Calculated properties

Compound	Space group	Case	Functional	Result
Ge1 N4 Si1 Zn2	Pc, #7	+1.5% (010) biaxial strain	PBEsol	longest distance from Zn to its first shell of neighbours 2.072 Å; strain normal to the (010) plane -0.945 %
ZnSiO3 (zinc metasilicate)	C2/m, #12	-0.8% (010) biaxial strain	PBE	longest distance from Zn to its first shell of neighbours 2.014 Å; strain normal to the (010) plane 0.438 %
Cd1 O8 W2 Zn1	P2, #3	at p = 20 GPa	PBEsol	longest distance from Zn to its first shell of neighbours 2.122 Å; change in volume -10.28 %
CdZnO2	Cm	-1% biaxial strain in the (001) plane	PBEsol	longest distance from Zn to its first shell of neighbours 2.001 Å; strain normal to the (001) plane 1.490 %
H2 O5 S1 Zn1	P-1, #2	-3.6% (100) biaxial strain	r2SCAN	longest distance from Zn to its first shell of neighbours 2.205 Å; strain normal to the (100) plane 3.230 %
Hg1 Se1 Te1 Zn1	P2, #3	+3% (001) biaxial strain	PBEsol	longest distance from Zn to its first shell of neighbours 2.821 Å; strain normal to the (001) plane -3.000 %
MgZnO2	Cm	+1% uniaxial strain along [100]	PBE	longest distance from Zn to its first shell of neighbours 2.021 Å; mean transverse strain -0.321 %
Cd1 S3 Se1 Zn3	Pm, #6	+0.5% (001) biaxial strain	PBEsol	longest distance from Zn to its first shell of neighbours 2.463 Å; strain normal to the (001) plane -0.459 %
MgZn4O5	C2/m	-0.5% biaxial strain in the (001) plane	r2SCAN	longest distance from Zn to its first shell of neighbours 2.152 Å; strain normal to the (001) plane 0.489 %
Hg2 Se1 Te3 Zn2	Pm, #6	-1% (001) biaxial strain	PBE	longest distance from Zn to its first shell of neighbours 2.724 Å; strain normal to the (001) plane 0.691 %
S3 Te1 Zn4	Cm, #8	-3% (001) biaxial strain	r2SCAN	longest distance from Zn to its first shell of neighbours 2.553 Å; strain normal to the (001) plane 2.719 %
Cd2HgZn2S5	Cm	+0.5% uniaxial strain along [010]	PBE	longest distance from Zn to its first shell of neighbours 2.404 Å; mean transverse strain -0.159 %